Relaxed structures from a DFT study of the etch step (*O)3Si(NH2) + HCl(g) → (*O)3SiCl + NH3(g) (HCl replacing NH2) on α-cristobalite SiO2(101) with 4.9 NH2 per nm²

They can include metastable forms, forms that only their symmetry keeps from distorting, and reference structures, such as a clean host or a free molecule. Many lattices were held, and may come from another functional. Learned potentials proposed many of the starting structures, and made any amorphous part.

A slab (1 Cl, 25 H, 8 N, 56 O and 32 Si atoms), relaxed in r2SCAN+rVV10 with the first 40 atoms held:
122
Lattice="12.8567 0 0 -2.0524 12.6918 0 0 0 25" pbc="T T F"
H 7.08 2.814 6
H 3.353 5.987 6
H -0.375 9.16 6
H 8.755 12.333 6
H 1.73 0.184 6.474
H 10.859 3.357 6.474
H 7.132 6.53 6.474
H 3.405 9.703 6.474
O 5.86 1.102 7.332
O 2.133 4.275 7.332
O 11.262 7.448 7.332
O 7.535 10.621 7.332
Si 6.589 2.542 7.355
Si 2.862 5.715 7.355
Si -0.866 8.888 7.355
Si 8.264 12.061 7.355
Si 2.254 0.295 7.843
O 9.267 0.518 7.774
Si 11.383 3.467 7.843
O 5.539 3.691 7.774
Si 7.656 6.64 7.843
O 1.812 6.864 7.774
Si 3.929 9.813 7.843
O 10.941 10.037 7.774
O 0 2.816 7.898
O 9.129 5.989 7.898
O 5.402 9.162 7.898
O 1.675 12.335 7.898
Si 5.232 0.017 8.345
O 2.383 1.84 8.29
Si 1.505 3.19 8.345
O 11.512 5.013 8.29
Si 10.634 6.363 8.345
O 7.785 8.186 8.29
Si 6.907 9.536 8.345
O 4.058 11.358 8.29
O 7.806 2.577 8.414
O 4.078 5.75 8.414
O 0.351 8.923 8.414
O 9.481 12.096 8.414
Si 9.103 1.722 8.848
Si 5.373 4.891 8.844
Si 10.782 11.241 8.849
O 10.409 2.674 8.868
O 6.681 5.844 8.866
Si 1.652 8.064 8.853
O 2.954 9.023 8.867
O -0.771 12.194 8.866
O 5.262 0.675 9.807
O 1.558 3.81 9.836
O 10.65 6.97 9.843
O 6.926 10.17 9.838
O 8.898 1.14 10.343
O 5.129 4.293 10.317
O 10.598 10.67 10.349
O 1.475 7.49 10.355
Si 4.628 0.452 11.264
O 0.138 2.193 11.328
Si 0.956 3.59 11.315
Si 10.068 6.719 11.326
O 5.636 8.44 11.314
Si 6.348 9.886 11.316
O 1.827 11.709 11.303
O 9.281 5.311 11.374
O 3.619 1.645 11.614
O -0.043 4.818 11.64
O 9.053 7.922 11.705
O 5.274 11.037 11.722
Si 9.49 1.299 11.841
O 7.205 3.771 11.842
Si 5.737 4.443 11.806
Si 2.026 7.677 11.867
Si -1.704 10.868 11.857
O 10.956 0.647 11.95
O 3.498 7.034 12.042
O -0.235 10.217 12.022
O 5.899 6.002 12.212
O 5.866 0.481 12.31
O 9.585 2.842 12.307
O 2.138 9.238 12.273
O -1.579 12.419 12.288
Si 12.461 1.094 12.39
O 2.118 3.584 12.441
Si 8.68 4.186 12.378
O 11.261 6.758 12.415
Si 5.043 7.37 12.384
O 7.539 9.959 12.414
Si 1.298 10.617 12.379
Si 5.098 12.304 12.7
O 8.494 0.472 12.828
Si 3.448 2.73 12.828
O 4.745 3.702 12.834
Si -0.264 5.919 12.814
Si 8.858 9.094 12.802
O 10.129 10.097 12.845
O 1.021 6.909 12.878
N -0.233 1.747 13.948
N 5.196 8.044 13.949
N 1.604 11.282 13.929
N 8.733 4.776 13.982
H -0.409 2.74 14.077
H 8.163 5.602 14.14
H 1.38 12.271 14.064
N 3.294 1.956 14.319
N -0.513 5.185 14.325
H 6.159 8.087 14.28
N 8.569 8.357 14.322
H 3.675 11.381 14.287
N 4.649 11.739 14.329
H 9.222 7.617 14.559
H 12.29 1.223 14.744
H 8.471 4.084 14.681
H 11.391 5.107 14.659
H 4.624 7.62 14.669
H 1.284 10.758 14.734
H 5.245 11.022 14.736
H 2.394 1.943 14.779
H 4.091 1.943 14.955
H 4.59 12.663 14.984
H 0.149 5.296 15.076
H 8.502 8.978 15.12
Cl 6.402 1.568 15.742

A slab (1 Cl, 25 H, 8 N, 56 O and 32 Si atoms), relaxed in r2SCAN+rVV10 with the first 40 atoms held:
122
Lattice="12.8567 0 0 -2.0524 12.6918 0 0 0 25" pbc="T T F"
H 7.08 2.814 6
H 3.353 5.987 6
H -0.375 9.16 6
H 8.755 12.333 6
H 1.73 0.184 6.474
H 10.859 3.357 6.474
H 7.132 6.53 6.474
H 3.405 9.703 6.474
O 5.86 1.102 7.332
O 2.133 4.275 7.332
O 11.262 7.448 7.332
O 7.535 10.621 7.332
Si 6.589 2.542 7.355
Si 2.862 5.715 7.355
Si -0.866 8.888 7.355
Si 8.264 12.061 7.355
Si 2.254 0.295 7.843
O 9.267 0.518 7.774
Si 11.383 3.467 7.843
O 5.539 3.691 7.774
Si 7.656 6.64 7.843
O 1.812 6.864 7.774
Si 3.929 9.813 7.843
O 10.941 10.037 7.774
O 0 2.816 7.898
O 9.129 5.989 7.898
O 5.402 9.162 7.898
O 1.675 12.335 7.898
Si 5.232 0.017 8.345
O 2.383 1.84 8.29
Si 1.505 3.19 8.345
O 11.512 5.013 8.29
Si 10.634 6.363 8.345
O 7.785 8.186 8.29
Si 6.907 9.536 8.345
O 4.058 11.358 8.29
O 7.806 2.577 8.414
O 4.078 5.75 8.414
O 0.351 8.923 8.414
O 9.481 12.096 8.414
Si 9.106 1.723 8.845
Si 5.374 4.89 8.846
Si 10.777 11.24 8.843
O 10.41 2.676 8.867
O 6.682 5.841 8.866
Si 1.65 8.064 8.855
O 2.953 9.021 8.867
O -0.771 12.19 8.869
O 5.281 0.641 9.833
O 1.556 3.827 9.823
O 10.673 6.995 9.832
O 6.926 10.155 9.841
O 8.913 1.154 10.345
O 5.148 4.274 10.32
O 10.54 10.666 10.331
O 1.459 7.492 10.355
Si 4.689 0.403 11.311
O 0.199 2.164 11.324
Si 0.978 3.583 11.304
O 9.309 5.314 11.306
Si 10.091 6.728 11.309
O 5.626 8.448 11.348
Si 6.357 9.879 11.328
O 1.894 11.662 11.349
O 3.663 1.592 11.667
O -0.045 4.779 11.659
O 9.073 7.912 11.713
O 5.325 11.071 11.72
Si 9.509 1.322 11.837
Si 5.771 4.454 11.802
Si -1.71 10.83 11.818
O 10.976 0.666 11.949
O 7.239 3.775 11.864
Si 2.036 7.668 11.86
O -0.245 10.157 11.876
O 3.505 7.028 11.992
O 5.931 6.011 12.173
O 9.625 2.867 12.304
Si 8.726 4.215 12.343
O 2.113 9.219 12.307
O -1.57 12.378 12.268
O 5.898 0.434 12.397
Si 12.496 1.065 12.371
O 2.179 3.605 12.383
O 11.281 6.745 12.403
Si 5.039 7.354 12.415
O 7.567 9.955 12.406
Si 1.242 10.587 12.369
O 8.506 0.537 12.839
Si 3.487 2.741 12.808
Si -0.252 5.903 12.812
Si 8.867 9.085 12.809
O 10.168 10.056 12.847
Si 5.159 12.273 12.779
O 4.801 3.688 12.851
O 1.042 6.878 12.879
N -0.16 1.708 13.939
N 8.826 4.879 13.919
N 1.248 11.244 13.941
H 8.35 5.769 14.041
N 5.133 7.824 14.017
H -0.362 2.697 14.068
H 1.411 12.241 14.054
N 3.26 2.024 14.334
N -0.505 5.189 14.335
N 8.57 8.374 14.339
H 6.025 7.974 14.46
H 2.295 1.878 14.61
H 4.33 8.153 14.558
H 0.517 10.952 14.575
H 12.331 1.179 14.719
H 8.556 4.262 14.676
H 11.395 5.118 14.659
H 9.346 7.859 14.738
Cl 4.914 11.529 14.661
H 1.878 8.027 14.947
H 8.195 8.996 15.045
H 2.387 9.576 15.036
H 3.829 2.327 15.11
H 0.152 5.316 15.088
N 2.561 8.636 15.388
H 2.372 8.637 16.384

A slab (1 Cl, 25 H, 8 N, 56 O and 32 Si atoms), relaxed in r2SCAN+rVV10 with the first 40 atoms held:
122
Lattice="12.8567 0 0 -2.0524 12.6918 0 0 0 25" pbc="T T F"
H 7.08 2.814 6
H 3.353 5.987 6
H -0.375 9.16 6
H 8.755 12.333 6
H 1.73 0.184 6.474
H 10.859 3.357 6.474
H 7.132 6.53 6.474
H 3.405 9.703 6.474
O 5.86 1.102 7.332
O 2.133 4.275 7.332
O 11.262 7.448 7.332
O 7.535 10.621 7.332
Si 6.589 2.542 7.355
Si 2.862 5.715 7.355
Si -0.866 8.888 7.355
Si 8.264 12.061 7.355
Si 2.254 0.295 7.843
O 9.267 0.518 7.774
Si 11.383 3.467 7.843
O 5.539 3.691 7.774
Si 7.656 6.64 7.843
O 1.812 6.864 7.774
Si 3.929 9.813 7.843
O 10.941 10.037 7.774
O 0 2.816 7.898
O 9.129 5.989 7.898
O 5.402 9.162 7.898
O 1.675 12.335 7.898
Si 5.232 0.017 8.345
O 2.383 1.84 8.29
Si 1.505 3.19 8.345
O 11.512 5.013 8.29
Si 10.634 6.363 8.345
O 7.785 8.186 8.29
Si 6.907 9.536 8.345
O 4.058 11.358 8.29
O 7.806 2.577 8.414
O 4.078 5.75 8.414
O 0.351 8.923 8.414
O 9.481 12.096 8.414
Si 9.103 1.721 8.848
Si 5.374 4.891 8.844
Si 10.782 11.241 8.849
O 10.408 2.674 8.868
O 6.681 5.844 8.866
Si 1.652 8.064 8.854
O 2.954 9.023 8.867
O -0.771 12.194 8.867
O 5.261 0.678 9.805
O 1.561 3.81 9.836
O 10.648 6.965 9.846
O 6.923 10.172 9.838
O 8.901 1.136 10.341
O 5.13 4.292 10.316
O 10.597 10.669 10.348
O 1.476 7.49 10.356
Si 4.634 0.446 11.263
O 0.152 2.185 11.327
Si 0.964 3.585 11.317
Si 10.075 6.713 11.332
O 5.65 8.431 11.313
Si 6.354 9.88 11.319
O 1.838 11.701 11.3
O 9.293 5.303 11.391
O 3.62 1.633 11.62
O -0.039 4.809 11.646
O 9.059 7.915 11.712
O 5.272 11.02 11.738
Si 9.499 1.291 11.837
O 7.213 3.764 11.831
Si 5.747 4.437 11.803
O 10.966 0.64 11.938
Si 2.033 7.671 11.867
Si -1.698 10.862 11.854
O 3.506 7.03 12.033
O -0.228 10.211 12.01
O 5.908 5.996 12.212
O 5.875 0.477 12.304
O 9.59 2.83 12.309
O 2.143 9.232 12.278
O -1.571 12.412 12.29
Si 12.469 1.087 12.386
O 2.127 3.58 12.441
Si 8.684 4.173 12.385
O 11.274 6.759 12.414
Si 5.051 7.363 12.381
O 7.549 9.958 12.41
Si 1.303 10.611 12.374
Si 5.104 12.301 12.699
O 8.509 0.453 12.82
Si 3.457 2.726 12.828
O 4.754 3.697 12.83
Si -0.256 5.914 12.817
Si 8.865 9.09 12.804
O 10.141 10.088 12.846
O 1.033 6.898 12.879
N -0.232 1.74 13.945
N 5.2 8.037 13.946
N 1.595 11.279 13.927
N 8.725 4.745 13.995
H -0.408 2.733 14.072
H 1.362 12.266 14.058
H 8.165 5.577 14.155
N 3.314 1.954 14.324
N -0.508 5.184 14.33
H 6.161 8.073 14.283
N 8.568 8.361 14.327
H 3.679 11.423 14.317
N 4.656 11.773 14.343
H 9.224 7.628 14.578
H 12.278 1.219 14.738
H 8.437 4.046 14.678
H 11.395 5.093 14.658
H 4.619 7.618 14.663
H 1.257 10.752 14.723
H 2.419 1.952 14.793
H 5.249 11.062 14.765
H 6.684 0.029 14.959
H 4.114 1.973 14.955
H 0.149 5.303 15.085
H 8.484 8.988 15.118
Cl 6.545 1.702 15.604

A slab (1 Cl, 22 H, 7 N, 56 O and 32 Si atoms), relaxed in r2SCAN+rVV10 with the first 40 atoms held:
118
Lattice="12.8567 0 0 -2.0524 12.6918 0 0 0 25" pbc="T T F"
H 7.08 2.814 6
H 3.353 5.987 6
H -0.375 9.16 6
H 8.755 12.333 6
H 1.73 0.184 6.474
H 10.859 3.357 6.474
H 7.132 6.53 6.474
H 3.405 9.703 6.474
O 5.86 1.102 7.332
O 2.133 4.275 7.332
O 11.262 7.448 7.332
O 7.535 10.621 7.332
Si 6.589 2.542 7.355
Si 2.862 5.715 7.355
Si -0.866 8.888 7.355
Si 8.264 12.061 7.355
Si 2.254 0.295 7.843
O 9.267 0.518 7.774
Si 11.383 3.467 7.843
O 5.539 3.691 7.774
Si 7.656 6.64 7.843
O 1.812 6.864 7.774
Si 3.929 9.813 7.843
O 10.941 10.037 7.774
O 0 2.816 7.898
O 9.129 5.989 7.898
O 5.402 9.162 7.898
O 1.675 12.335 7.898
Si 5.232 0.017 8.345
O 2.383 1.84 8.29
Si 1.505 3.19 8.345
O 11.512 5.013 8.29
Si 10.634 6.363 8.345
O 7.785 8.186 8.29
Si 6.907 9.536 8.345
O 4.058 11.358 8.29
O 7.806 2.577 8.414
O 4.078 5.75 8.414
O 0.351 8.923 8.414
O 9.481 12.096 8.414
Si 9.106 1.722 8.845
O 10.409 2.675 8.867
Si 5.376 4.891 8.851
O 6.68 5.848 8.868
Si 1.649 8.066 8.853
O 2.957 9.018 8.867
Si 10.777 11.238 8.852
O -0.773 12.19 8.867
O 5.277 0.647 9.831
O 1.543 3.826 9.824
O 10.677 7.002 9.822
O 6.921 10.165 9.835
O 8.911 1.147 10.342
O 5.176 4.304 10.344
O 10.548 10.672 10.347
O 1.446 7.504 10.355
Si 4.652 0.381 11.293
O 0.178 2.155 11.32
Si 0.95 3.578 11.299
O 9.293 5.343 11.31
Si 10.08 6.757 11.295
Si 6.368 9.897 11.322
O 1.854 11.642 11.28
O 5.59 8.482 11.356
O 9.054 7.952 11.647
O 3.626 1.569 11.656
O -0.08 4.77 11.651
O 5.327 11.077 11.728
Si 9.5 1.337 11.836
Si 5.754 4.449 11.848
Si -1.702 10.825 11.841
Si 2.021 7.656 11.86
O -0.227 10.183 11.886
O 10.957 0.667 11.972
O 7.235 3.815 11.957
O 3.496 7.004 11.956
O 9.618 2.885 12.279
O 5.859 5.999 12.3
O 2.143 9.205 12.322
O -1.587 12.375 12.294
O 5.859 0.417 12.388
Si 12.482 1.065 12.385
O 2.157 3.6 12.373
Si 8.747 4.25 12.372
O 11.278 6.772 12.377
Si 5.015 7.375 12.391
O 7.572 9.947 12.391
Si 1.272 10.576 12.37
O 8.473 0.571 12.836
Si 3.446 2.713 12.802
Si -0.275 5.903 12.8
Si 8.878 9.075 12.808
Si 5.14 12.297 12.76
O 4.772 3.647 12.856
O 1.035 6.857 12.868
O 10.186 10.029 12.867
N -0.16 1.723 13.942
N 8.948 4.907 13.932
N 1.329 11.206 13.939
N 5.22 7.985 13.973
H -0.358 2.712 14.08
H 8.765 5.9 14.065
H 1.207 12.201 14.095
H 4.927 8.939 14.151
N 3.188 1.999 14.322
N -0.53 5.168 14.316
N 8.629 8.335 14.322
H 2.217 1.888 14.594
H 11.348 5.064 14.572
H 7.657 8.25 14.6
H 2.004 10.828 14.587
H 12.372 1.189 14.737
H 8.603 4.381 14.723
H 4.928 7.394 14.74
Cl 4.909 11.541 14.658
H 3.774 2.249 15.103
H 0.022 5.476 15.103
H 9.209 8.618 15.099

A slab (1 Cl, 22 H, 7 N, 56 O and 32 Si atoms), relaxed in r2SCAN+rVV10 with the first 40 atoms held:
118
Lattice="12.8567 0 0 -2.0524 12.6918 0 0 0 25" pbc="T T F"
H 7.08 2.814 6
H 3.353 5.987 6
H -0.375 9.16 6
H 8.755 12.333 6
H 1.73 0.184 6.474
H 10.859 3.357 6.474
H 7.132 6.53 6.474
H 3.405 9.703 6.474
O 5.86 1.102 7.332
O 2.133 4.275 7.332
O 11.262 7.448 7.332
O 7.535 10.621 7.332
Si 6.589 2.542 7.355
Si 2.862 5.715 7.355
Si -0.866 8.888 7.355
Si 8.264 12.061 7.355
Si 2.254 0.295 7.843
O 9.267 0.518 7.774
Si 11.383 3.467 7.843
O 5.539 3.691 7.774
Si 7.656 6.64 7.843
O 1.812 6.864 7.774
Si 3.929 9.813 7.843
O 10.941 10.037 7.774
O 0 2.816 7.898
O 9.129 5.989 7.898
O 5.402 9.162 7.898
O 1.675 12.335 7.898
Si 5.232 0.017 8.345
O 2.383 1.84 8.29
Si 1.505 3.19 8.345
O 11.512 5.013 8.29
Si 10.634 6.363 8.345
O 7.785 8.186 8.29
Si 6.907 9.536 8.345
O 4.058 11.358 8.29
O 7.806 2.577 8.414
O 4.078 5.75 8.414
O 0.351 8.923 8.414
O 9.481 12.096 8.414
Si 9.106 1.722 8.845
O 10.409 2.675 8.867
Si 5.376 4.891 8.85
O 6.68 5.848 8.868
Si 1.649 8.066 8.853
O 2.957 9.017 8.867
Si 10.777 11.238 8.852
O -0.773 12.19 8.868
O 5.278 0.647 9.831
O 1.54 3.824 9.825
O 10.676 7.004 9.821
O 6.922 10.163 9.836
O 8.911 1.147 10.343
O 5.177 4.303 10.341
O 10.545 10.672 10.346
O 1.446 7.508 10.356
Si 4.652 0.382 11.292
O 0.173 2.157 11.324
Si 0.948 3.578 11.302
O 9.295 5.345 11.311
Si 10.08 6.76 11.295
Si 6.368 9.898 11.323
O 1.86 11.64 11.28
O 5.586 8.487 11.361
O 9.053 7.954 11.645
O 3.628 1.571 11.655
O -0.079 4.771 11.656
O 5.33 11.082 11.723
Si 9.501 1.338 11.837
Si 5.756 4.449 11.845
Si -1.704 10.825 11.839
Si 2.022 7.661 11.862
O -0.229 10.183 11.881
O 10.957 0.666 11.975
O 7.237 3.816 11.955
O 3.494 7.005 11.957
O 9.62 2.886 12.277
O 5.861 6 12.293
O 2.145 9.209 12.325
O -1.586 12.375 12.292
O 5.859 0.42 12.388
Si 12.482 1.064 12.387
O 2.156 3.597 12.375
Si 8.749 4.252 12.371
O 11.28 6.779 12.373
Si 5.014 7.374 12.391
O 7.57 9.947 12.395
Si 1.267 10.576 12.368
O 8.473 0.575 12.838
Si 3.447 2.714 12.802
Si -0.275 5.909 12.802
Si 8.878 9.076 12.809
Si 5.141 12.3 12.757
O 4.775 3.647 12.853
O 1.035 6.863 12.869
O 10.184 10.031 12.867
N -0.156 1.714 13.947
N 8.949 4.906 13.932
N 1.305 11.202 13.942
N 5.218 7.974 13.977
H -0.367 2.698 14.098
H 8.767 5.899 14.066
H 1.139 12.194 14.086
H 4.912 8.922 14.163
N 3.19 2.008 14.324
N -0.533 5.179 14.321
N 8.631 8.333 14.322
H 2.226 1.926 14.626
H 11.344 5.059 14.562
H 7.66 8.25 14.606
H 2.028 10.878 14.566
H 12.405 1.164 14.742
H 8.605 4.379 14.723
H 4.93 7.372 14.738
Cl 4.904 11.536 14.652
H 3.822 2.187 15.087
H -0.006 5.518 15.112
H 9.219 8.606 15.096

A slab (1 Cl, 22 H, 7 N, 56 O and 32 Si atoms), relaxed in r2SCAN+rVV10 with the first 40 atoms held:
118
Lattice="12.8567 0 0 -2.0524 12.6918 0 0 0 25" pbc="T T F"
H 7.08 2.814 6
H 3.353 5.987 6
H -0.375 9.16 6
H 8.755 12.333 6
H 1.73 0.184 6.474
H 10.859 3.357 6.474
H 7.132 6.53 6.474
H 3.405 9.703 6.474
O 5.86 1.102 7.332
O 2.133 4.275 7.332
O 11.262 7.448 7.332
O 7.535 10.621 7.332
Si 6.589 2.542 7.355
Si 2.862 5.715 7.355
Si -0.866 8.888 7.355
Si 8.264 12.061 7.355
Si 2.254 0.295 7.843
O 9.267 0.518 7.774
Si 11.383 3.467 7.843
O 5.539 3.691 7.774
Si 7.656 6.64 7.843
O 1.812 6.864 7.774
Si 3.929 9.813 7.843
O 10.941 10.037 7.774
O 0 2.816 7.898
O 9.129 5.989 7.898
O 5.402 9.162 7.898
O 1.675 12.335 7.898
Si 5.232 0.017 8.345
O 2.383 1.84 8.29
Si 1.505 3.19 8.345
O 11.512 5.013 8.29
Si 10.634 6.363 8.345
O 7.785 8.186 8.29
Si 6.907 9.536 8.345
O 4.058 11.358 8.29
O 7.806 2.577 8.414
O 4.078 5.75 8.414
O 0.351 8.923 8.414
O 9.481 12.096 8.414
Si 9.106 1.722 8.845
Si 5.374 4.891 8.848
Si 10.779 11.24 8.846
O 10.409 2.676 8.868
O 6.682 5.843 8.867
Si 1.65 8.066 8.854
O 2.957 9.018 8.867
O -0.773 12.192 8.867
O 5.275 0.643 9.833
O 1.547 3.823 9.824
O 10.671 6.988 9.834
O 6.934 10.155 9.842
O 8.914 1.146 10.342
O 5.152 4.296 10.332
O 10.552 10.665 10.335
O 1.445 7.507 10.356
Si 4.656 0.362 11.295
O 0.184 2.146 11.317
Si 0.963 3.565 11.301
O 9.318 5.288 11.306
Si 10.093 6.708 11.309
O 5.621 8.413 11.296
Si 6.359 9.846 11.317
O 1.848 11.627 11.27
O 3.635 1.549 11.676
O -0.066 4.755 11.661
O 9.061 7.881 11.714
O 5.307 11.014 11.728
Si 9.502 1.3 11.84
Si 5.76 4.432 11.823
Si -1.7 10.818 11.827
O 7.234 3.773 11.882
O 3.502 7.012 11.949
Si 2.027 7.655 11.861
O -0.231 10.163 11.887
O 10.968 0.647 11.965
O 9.608 2.841 12.32
O 5.904 5.982 12.261
O 2.143 9.201 12.333
O -1.571 12.366 12.283
O 5.868 0.377 12.383
Si 12.492 1.051 12.379
O 2.171 3.586 12.372
Si 8.729 4.201 12.352
O 11.281 6.733 12.403
Si 5.026 7.34 12.378
O 7.55 9.908 12.414
Si 1.266 10.569 12.368
O 8.485 0.501 12.821
Si 3.463 2.707 12.809
O 4.79 3.639 12.847
Si -0.254 5.885 12.813
Si 8.87 9.057 12.808
O 10.16 10.034 12.831
Si 5.14 12.24 12.756
O 1.044 6.85 12.865
N -0.151 1.702 13.939
N 8.848 4.869 13.923
N 1.315 11.21 13.933
H 8.41 5.777 14.05
N 5.121 7.87 13.987
H -0.361 2.687 14.085
H 1.186 12.206 14.082
H 4.636 8.719 14.244
N 3.214 2.011 14.339
N -0.498 5.162 14.336
N 8.588 8.348 14.345
H 6.047 7.863 14.399
H 2.243 1.891 14.609
H 11.395 5.078 14.638
H 1.997 10.846 14.582
H 12.404 1.155 14.733
H 8.577 4.265 14.689
H 9.39 7.874 14.745
Cl 4.909 11.498 14.658
H 8.213 8.977 15.045
H 3.785 2.304 15.116
H 0.119 5.389 15.101

A slab (1 Cl, 25 H, 8 N, 56 O and 32 Si atoms), relaxed in r2SCAN+rVV10 with the first 40 atoms held:
122
Lattice="12.8567 0 0 -2.0524 12.6918 0 0 0 25" pbc="T T F"
H 7.08 2.814 6
H 3.353 5.987 6
H -0.375 9.16 6
H 8.755 12.333 6
H 1.73 0.184 6.474
H 10.859 3.357 6.474
H 7.132 6.53 6.474
H 3.405 9.703 6.474
O 5.86 1.102 7.332
O 2.133 4.275 7.332
O 11.262 7.448 7.332
O 7.535 10.621 7.332
Si 6.589 2.542 7.355
Si 2.862 5.715 7.355
Si -0.866 8.888 7.355
Si 8.264 12.061 7.355
Si 2.254 0.295 7.843
O 9.267 0.518 7.774
Si 11.383 3.467 7.843
O 5.539 3.691 7.774
Si 7.656 6.64 7.843
O 1.812 6.864 7.774
Si 3.929 9.813 7.843
O 10.941 10.037 7.774
O 0 2.816 7.898
O 9.129 5.989 7.898
O 5.402 9.162 7.898
O 1.675 12.335 7.898
Si 5.232 0.017 8.345
O 2.383 1.84 8.29
Si 1.505 3.19 8.345
O 11.512 5.013 8.29
Si 10.634 6.363 8.345
O 7.785 8.186 8.29
Si 6.907 9.536 8.345
O 4.058 11.358 8.29
O 7.806 2.577 8.414
O 4.078 5.75 8.414
O 0.351 8.923 8.414
O 9.481 12.096 8.414
Si 9.105 1.723 8.849
Si 1.646 8.062 8.849
Si 10.782 11.239 8.85
O 10.41 2.672 8.869
Si 5.375 4.891 8.853
O 6.681 5.844 8.865
O 2.953 9.019 8.869
O -0.772 12.196 8.866
O 5.26 0.673 9.816
O 1.544 3.833 9.821
O 10.69 6.991 9.825
O 6.92 10.151 9.847
O 5.166 4.309 10.346
O 1.418 7.473 10.335
O 10.601 10.671 10.347
O 8.904 1.16 10.355
Si 4.641 0.434 11.277
O 0.165 2.196 11.333
Si 0.945 3.612 11.297
O 9.279 5.364 11.323
Si 10.078 6.772 11.297
Si 6.365 9.865 11.336
O 1.857 11.688 11.313
O 5.609 8.446 11.354
O 3.606 1.606 11.649
O -0.078 4.811 11.638
O 9.093 8 11.625
O 5.316 11.053 11.734
Si 2.007 7.639 11.832
Si 9.494 1.355 11.851
Si 5.743 4.484 11.851
O 3.466 6.962 11.922
Si -1.701 10.859 11.856
O 10.954 0.696 11.982
O 7.217 3.833 11.952
O -0.223 10.221 12.009
O 2.141 9.2 12.232
O 5.878 0.477 12.332
O 9.588 2.899 12.306
O 5.85 6.03 12.292
O -1.578 12.418 12.273
Si 12.479 1.097 12.392
O 2.15 3.642 12.374
Si 8.722 4.274 12.385
O 11.263 6.787 12.397
Si 4.958 7.388 12.406
O 7.541 9.922 12.439
Si 1.315 10.579 12.366
Si 5.133 12.313 12.701
Si 3.437 2.75 12.798
Si -0.284 5.923 12.807
Si 8.879 9.08 12.824
O 8.479 0.554 12.851
O 4.762 3.676 12.863
O 1.018 6.89 12.875
O 10.151 10.093 12.854
N 8.901 4.937 13.944
N 4.855 8.087 13.934
N 1.637 11.205 13.933
N -0.158 1.737 13.956
H -0.343 2.728 14.096
H 8.59 5.902 14.07
H 1.384 12.178 14.1
N 3.196 1.995 14.31
N -0.538 5.175 14.315
N 8.663 8.28 14.304
H 3.803 11.253 14.3
N 4.735 11.705 14.341
H 5.622 8.542 14.428
H 2.214 1.812 14.51
H 11.344 5.082 14.587
H 4.208 7.702 14.607
H 12.345 1.205 14.741
H 8.593 4.382 14.732
H 1.326 10.644 14.717
H 9.516 8.03 14.79
H 5.449 11.023 14.845
H 8.031 8.753 14.959
H 4.637 12.482 14.994
H 3.633 2.425 15.114
H 0.042 5.431 15.1
Cl 6.527 10.074 15.98

A slab (24 H, 8 N, 56 O and 32 Si atoms), relaxed in r2SCAN+rVV10 with the first 40 atoms held:
120
Lattice="12.8567 0 0 -2.0524 12.6918 0 0 0 25" pbc="T T F"
H 7.08 2.814 6
H 3.353 5.987 6
H -0.375 9.16 6
H 8.755 12.333 6
H 1.73 0.184 6.474
H 10.859 3.357 6.474
H 7.132 6.53 6.474
H 3.405 9.703 6.474
O 5.86 1.102 7.332
O 2.133 4.275 7.332
O 11.262 7.448 7.332
O 7.535 10.621 7.332
Si 6.589 2.542 7.355
Si 2.862 5.715 7.355
Si -0.866 8.888 7.355
Si 8.264 12.061 7.355
Si 2.254 0.295 7.843
O 9.267 0.518 7.774
Si 11.383 3.467 7.843
O 5.539 3.691 7.774
Si 7.656 6.64 7.843
O 1.812 6.864 7.774
Si 3.929 9.813 7.843
O 10.941 10.037 7.774
O 0 2.816 7.898
O 9.129 5.989 7.898
O 5.402 9.162 7.898
O 1.675 12.335 7.898
Si 5.232 0.017 8.345
O 2.383 1.84 8.29
Si 1.505 3.19 8.345
O 11.512 5.013 8.29
Si 10.634 6.363 8.345
O 7.785 8.186 8.29
Si 6.907 9.536 8.345
O 4.058 11.358 8.29
O 7.806 2.577 8.414
O 4.078 5.75 8.414
O 0.351 8.923 8.414
O 9.481 12.096 8.414
Si 9.104 1.719 8.852
O 10.409 2.673 8.868
Si 5.376 4.893 8.852
O 6.682 5.846 8.867
Si 1.649 8.066 8.852
O 2.955 9.02 8.868
Si 10.779 11.239 8.852
O -0.772 12.192 8.868
O 5.263 0.657 9.823
O 1.538 3.828 9.823
O 10.669 6.998 9.825
O 6.942 10.174 9.824
O 8.898 1.153 10.353
O 5.171 4.327 10.353
O 1.445 7.502 10.353
O 10.573 10.673 10.352
Si 4.658 0.428 11.296
O 0.153 2.181 11.328
Si 0.931 3.601 11.294
O 9.278 5.352 11.327
Si 10.06 6.77 11.297
O 5.553 8.526 11.326
Si 6.333 9.944 11.294
O 1.828 11.7 11.329
O 3.633 1.627 11.639
O -0.092 4.804 11.629
O 9.039 7.974 11.632
O 5.309 11.147 11.629
Si 9.46 1.327 11.861
Si 5.733 4.502 11.862
Si 2.005 7.676 11.862
Si -1.722 10.847 11.86
O 10.934 0.683 11.988
O 7.205 3.856 11.992
O 3.478 7.032 11.993
O -0.248 10.203 11.989
O 9.57 2.88 12.301
O 5.843 6.056 12.299
O 2.116 9.23 12.302
O -1.612 12.4 12.3
O 5.86 0.454 12.376
Si 12.455 1.09 12.39
O 2.13 3.63 12.376
Si 8.727 4.262 12.391
O 11.255 6.792 12.386
Si 5 7.438 12.391
O 7.529 9.968 12.381
Si 1.272 10.611 12.391
Si 3.432 2.755 12.792
Si -0.293 5.924 12.791
Si 8.835 9.097 12.79
Si 5.109 12.269 12.788
O 8.466 0.538 12.872
O 4.737 3.716 12.873
O 1.009 6.889 12.871
O 10.14 10.058 12.87
N -0.18 1.751 13.949
N 5.221 8.098 13.95
N 8.95 4.921 13.95
N 1.491 11.272 13.95
H -0.362 2.746 14.071
H 8.769 5.916 14.074
H 5.049 9.095 14.073
H 1.313 12.268 14.073
N 3.172 2.007 14.304
N -0.537 5.166 14.3
N 8.582 8.347 14.302
N 4.852 11.512 14.296
H 2.189 1.889 14.538
H 3.871 11.404 14.542
H 11.344 5.065 14.566
H 7.605 8.245 14.562
H 12.31 1.235 14.738
H 8.585 4.404 14.738
H 4.851 7.585 14.738
H 1.12 10.758 14.738
H 3.693 2.346 15.1
H 0.03 5.454 15.083
H 9.145 8.637 15.087
H 5.393 11.826 15.088
